First-principles data

According to PBEsol, the Hf2Ni4ZnAl (10-10) surface (space group No. 164) (3.5 Å film) has a work function of 3.86 eV.
According to HSEsol, the La4AgIn (110) surface (space group No. 123) (5.5 Å film) has a work function of 3.21 eV.
According to PBEsol, the Y3Zn2Si4 (110) surface (space group No. 12) (11.3 Å film) has a work function of 3.58 eV.
At the HSE06 level, the Sc2AsSe (11-20) surface (space group No. 166) (5.7 Å film) shows a work function of 3.49 eV.
According to r2SCAN, the (110) surface of SrMg2Y (space group P4/mmm) (11.1 Å film) has a work function of 3.25 eV.
According to r2SCAN, the (001) surface of Fe2IrRh6 (space group C2/m) (12.9 Å film) (remark: doubtful) has a work function of 4.97 eV.
According to r²SCAN+rVV10, the (100) surface of NiS2 (nickel disulfide) (space group No. 58) (9.0 Å film) has a work function of 5.24 eV.
At the HSE06 level, the (110) surface of Zr3Ti2Zn (space group P4/mmm) (4.3 Å film) shows a work function of 3.84 eV.
At the vdW-DF3-opt2 level, the SnSeTe (110) surface (space group No. 62) (7.8 Å film) shows a work function of 4.93 eV.
According to PBEsol, the Y2SnN (11-20) surface (space group No. 166) (5.2 Å film) has a work function of 2.82 eV.
At the r2SCAN level, the YNi2Zn (001) surface (space group No. 51) (6.5 Å film) shows a work function of 3.52 eV.
According to PBEsol, the Fe2Pt3Ni (110) surface (space group No. 123) (7.6 Å film) has a work function of 5.14 eV.
At the PBEsol level, the MgPdF6 (10-10) surface (space group No. 148) (7.2 Å film) shows a work function of 8.61 eV.
According to r2SCAN, the PdIn2 (100) surface (space group No. 140) (6.5 Å film) has a work function of 4.13 eV.
According to WC, the Pd4Au3Sn2 (010) surface (space group No. 12) (6.2 Å film) has a work function of 4.72 eV.
At the HSE06 level, the Ti2GaC (11-20) surface (space group No. 160) (4.6 Å film) shows a work function of 3.42 eV.
At the HSE06 level, the ScAgGe (11-20) surface (space group No. 187) (8.6 Å film) shows a work function of 4.05 eV.
According to PBEsol, the (100) surface of LaIr2Al2 (space group P4/nmm) (8.5 Å film) has a work function of 4.05 eV.
At the HSE06 level, the SrAg2GaGe (100) surface (space group No. 107) (9.0 Å film) shows a work function of 3.45 eV.
According to HSE12s, the MgSc4Al5 (110) surface (space group No. 123) (4.5 Å film) has a work function of 3.50 eV.
According to r2SCAN, a (110)-oriented film of MgY2Au (about 8 Å thick) has a work function of 3.68 eV.
At the HSE06 level, the LaV6Sn6 (10-11) surface (space group No. 191) (8.4 Å film) shows a work function of 4.47 eV.
At the HISS level, the (111) surface of Mg2Sc6N (space group Fm-3m) (20.9 Å film) shows a work function of 4.04 eV.
At the HSE06 level, the ScPdNiGa (110) surface (space group No. 216) (6.5 Å film) shows a work function of 4.08 eV.
According to r2SCAN, a (100)-oriented film of Ta4Cr (about 7 Å thick ({210} on the underlying cubic axes), with V for the outermost Ta) (remark: doubtful) has a work function of 3.80 eV.
According to r2SCAN, a (111)-oriented film of Ti3Ga (about 9 Å thick, with Zn for the outermost Ga) (remark: doubtful) has a work function of 4.41 eV.
At the PBEsol+D3(BJ) level, the (0001) surface of Ca2Mg4Zn (space group R-3m) (14.8 Å film) shows a work function of 3.77 eV.
At the LDA level, the YMnFeSi2 (100) surface (space group No. 119) (7.7 Å film) shows a work function of 4.41 eV.
At the LDA level, the TaCo2B4 (001) surface (space group No. 71) (6.2 Å film) shows a work function of 5.36 eV.
According to HSE06, the Fe5B2 (100) surface (space group No. 65) (7.2 Å film) has a work function of 4.01 eV.
At the BEEF-vdW level, the (10-10) surface of Sc6RuGa2 (space group P-62m) (19.8 Å film) shows a work function of 3.47 eV.
According to PBEsol, a (11-20)-oriented film of BaSrCu2Si2 (about 8 Å thick) has a work function of 3.23 eV.